Compound  Symmetry  Case  Functional  Result
Pt3Rh  Pm-3m  -  HSE12s+SOC  density of states within about 0.2 eV of the Fermi level 1.238 states/eV per atom; mean Fermi velocity 3.097 10⁵ m/s
L21-TiNi2Al  -  -  AM05+SOC  density of states within about 0.2 eV of the Fermi level 0.856 states/eV per atom
VRh  Cmmm  ε_biax = +3% in the (100) plane  PBEsol+SOC  density of states within about 0.2 eV of the Fermi level 0.767 states/eV per atom; mean Fermi velocity 2.462 10⁵ m/s
ZrNi2Si2  I4/mmm  ε_biax = -0.75% in the (110) plane  optB86b-vdW  density of states within about 0.2 eV of the Fermi level 0.569 states/eV per atom; energy relative to the unstrained cell 1.587 meV/atom; mean in-plane stress, positive in tension -2.438 GPa
InBPSb  P2_1/m  -  HSE  density of states within about 0.2 eV of the Fermi level 0.243 states/eV per atom
Ca2HfNbN4  P2/m  -  BEEF-vdW  density of states within about 0.2 eV of the Fermi level 0.235 states/eV per atom
HfMo3CN3  Amm2  -  r2SCAN+SOC  density of states within about 0.2 eV of the Fermi level 0.419 states/eV per atom
VWAgPt  Pmmm  -  HSE12s  density of states within about 0.2 eV of the Fermi level 0.708 states/eV per atom; mean Fermi velocity 4.180 10⁵ m/s
ScAuGe  P63mc  +1% uniaxial strain along [11-20]  LDA (VWN)  density of states within about 0.2 eV of the Fermi level 0.314 states/eV per atom
MoAu4  R-3m  -  r²SCAN  density of states within about 0.2 eV of the Fermi level 0.538 states/eV per atom
Ti4Cr  I4/m  ε_biax = -1.5% in the (001) plane  HSE  density of states within about 0.2 eV of the Fermi level 0.807 states/eV per atom; energy relative to the unstrained cell 5.810 meV/atom; mean in-plane stress, positive in tension -3.710 GPa
Ca2AuB  R3m  on the lattice of Ca2IrB  mBEEF  density of states within about 0.2 eV of the Fermi level 0.675 states/eV per atom
As2O2Se  I4/mmm  -  MS0  density of states within about 0.2 eV of the Fermi level 0.044 states/eV per atom
TiPt6Pd  P4/mmm  ε_biax = +1% in the (001) plane  mTASK  density of states within about 0.2 eV of the Fermi level 0.828 states/eV per atom
BaSrAg4Ge2Si2  Amm2  -  GGA-PBEsol  density of states within about 0.2 eV of the Fermi level 0.344 states/eV per atom
SrTiIr  P4/nmm  -  r²SCAN  density of states within about 0.2 eV of the Fermi level 1.042 states/eV per atom; Drude plasma energy (mean over directions) 2.675 eV; Drude plasma energy (in the basal plane) 3.150 eV; Drude plasma energy (along c) 1.271 eV; resistivity times mean free path, ρλ (mean over directions) 18.74 10⁻¹⁶ Ω m²; resistivity times mean free path, ρλ (in the basal plane) 13.84 10⁻¹⁶ Ω m²
TiVRuC  P-3m1  -  r2SCAN+SOC  density of states within about 0.2 eV of the Fermi level 0.660 states/eV per atom
Nb5Zn  P-62m  -  r2SCAN+SOC  density of states within about 0.2 eV of the Fermi level 1.240 states/eV per atom
ZrTa2C3  Immm  -  MS2  density of states within about 0.2 eV of the Fermi level 0.285 states/eV per atom
La3ZnCd2  P4/mmm  keeping the La3ZnIn2 lattice  PBEsol+SOC  density of states within about 0.2 eV of the Fermi level 1.070 states/eV per atom
Ga2Al3N3P2  R3m  -  LDA  density of states within about 0.2 eV of the Fermi level 0.105 states/eV per atom
Ir2Ru  Immm  -  GGA-PBEsol  density of states within about 0.2 eV of the Fermi level 0.857 states/eV per atom; mean Fermi velocity 5.964 10⁵ m/s; shear modulus (Hill average) 253.1 GPa; Young's modulus (Hill average) 621.0 GPa; Poisson's ratio (Hill average) 0.227; longitudinal speed of sound in a polycrystal 6.068 km/s
Al2Te3 (dialuminum tritelluride)  R-3m  -  AM05+SOC  density of states within about 0.2 eV of the Fermi level 0.281 states/eV per atom
rock-salt InAs  Fm-3m  -1% biaxial strain in the (001) plane  r2SCAN+SOC  density of states within about 0.2 eV of the Fermi level 0.527 states/eV per atom; mean Fermi velocity 7.774 10⁵ m/s; energy relative to the unstrained cell 2.579 meV/atom; mean in-plane stress, positive in tension -1.886 GPa
TaRh4Al5  P4/mmm  on the lattice of TaNi4Al5  r²SCAN  density of states within about 0.2 eV of the Fermi level 0.265 states/eV per atom
W2B3  Imm2  -  MS2  density of states within about 0.2 eV of the Fermi level 0.260 states/eV per atom
HfZrSnC  P-6m2  -  r²SCAN  density of states within about 0.2 eV of the Fermi level 0.366 states/eV per atom
LuPdSn  P-62m  -  PBEsol+U+SOC  density of states within about 0.2 eV of the Fermi level 0.354 states/eV per atom
WMoIrCu  Pmmm  -  r2SCAN+rVV10  density of states within about 0.2 eV of the Fermi level 0.828 states/eV per atom; mean Fermi velocity 4.133 10⁵ m/s
La3ZnN  P4/mmm  -  WC  density of states within about 0.2 eV of the Fermi level 0.864 states/eV per atom
MgTaAu2  I4/mmm  -  OFR2  density of states within about 0.2 eV of the Fermi level 0.524 states/eV per atom; mean Fermi velocity 4.924 10⁵ m/s
W3Fe5  P4/mmm  -  GGA-PBEsol  density of states within about 0.2 eV of the Fermi level 0.808 states/eV per atom; spin polarisation near the Fermi level 4.61 %; shear modulus (Hill average) 93.39 GPa; Young's modulus (Hill average) 250.5 GPa; elastic constant C11 332.4 GPa; elastic constant C12 226.8 GPa